Task: estimate the DFT-r2SCAN result for the (100) surface of NaWO3 (C2/m).
Answer: specific surface energy 0.45 J/m^2

Q: What does DFT-PBEsol give for a (101̄9)-oriented ScCuSb surface (No. 186)?
A: The specific surface energy is 1.27 J/m^2.

Q: What does DFT-r2SCAN give for a (202̄1)-oriented Ta₆CN₂ surface (No. 162)?
A: The specific surface energy is 3.08 J/m^2.

Task: estimate the DFT-r2SCAN result for a (123̄2)-oriented Sr₃AgAsO₆ surface (No. 167) (remark: may be polar).
Answer: specific surface energy 1.02 J/m^2

Q: What does DFT-PBEsol give for a (110)-oriented YPd₂Si surface (No. 62)?
A: The specific surface energy is 1.53 J/m^2.

Task: estimate the r²SCAN+rVV10 result for a (0001)-oriented Y₄AlN₃ surface (No. 194).
Answer: specific surface energy 1.76 J/m^2

Q: What does r²SCAN+rVV10 give for a (130)-oriented Ba₄Sr₂C₉ surface (No. 12)?
A: The specific surface energy is 0.84 J/m^2.

Q: What does DFT-r2SCAN give for a (0001)-oriented MgWN₂ surface (No. 187)?
A: The specific surface energy is 2.10 J/m^2.